Crystal  Symmetry  Case  Functional  Bandgap of the HSE06 calculation used as input to G0W0 [eV]
Mn<sub>4</sub>VO<sub>5</sub>  #87  start: HSE06  DFT (HSE06)  1.85
Cu<sub>2</sub>NiO<sub>4</sub>  #15  -  DFT (HSE06)  1.52
Cu<sub>2</sub>CoO<sub>2</sub>  #66  start: HSE06  DFT (HSE06)  2.41
Cu<sub>3</sub>MnInSnO<sub>6</sub>  #5  start: HSE06  DFT (HSE06)  1.88
Zn2GaMoO5  R3m  start: HSE06  DFT (HSE06)  1.27